Calculated properties

Task: estimate the DFT (r2SCAN) result for Y2Si (Cmcm).
Answer: mean Bader charge (Y) 1.19 e and mean Bader charge (Si) -2.37 e

Q: What does DFT (r2SCAN) give for monoclinic Mg2AgZn6 (C2/m)?
A: The mean Bader charge (Mg) is 1.53 e, the mean Bader charge (Ag) is -1.44 e and the mean Bader charge (Zn) is -0.27 e.

Q: What does DFT (r2SCAN) give for Nb4CP2 (P-62m)?
A: The mean Bader charge (Nb) is 1.22 e, the mean Bader charge (C) is -1.87 e and the mean Bader charge (P) is -1.50 e.

Q: What does r2SCAN+U give for monoclinic Ag5Fe2F12 (C2/m)?
A: The mean Bader charge (Ag) is 0.90 e, the mean Bader charge (Fe) is 2.11 e and the mean Bader charge (F) is -0.73 e.

Task: estimate the DFT (r2SCAN) result for monoclinic K2Se2O7 (C2/c).
Answer: mean Bader charge (K) 0.90 e, mean Bader charge (Se) 2.90 e and mean Bader charge (O) -1.09 e

Q: What does DFT (r2SCAN) give for orthorhombic Ca2Pt2As (Immm)?
A: The mean Bader charge (Ca) is 1.41 e, the mean Bader charge (Pt) is -1.11 e and the mean Bader charge (As) is -0.61 e.

Q: What does r2SCAN+rVV10 give for orthorhombic Y4SiTe3 (Cmmm)?
A: The mean Bader charge (Y) is 1.68 e, the mean Bader charge (Si) is -2.27 e and the mean Bader charge (Te) is -1.49 e.

Task: estimate the DFT (r2SCAN) result for monoclinic Ca3Mg7Ir4 (C2/m).
Answer: mean Bader charge (Ca) 1.35 e, mean Bader charge (Mg) 1.39 e and mean Bader charge (Ir) -3.45 e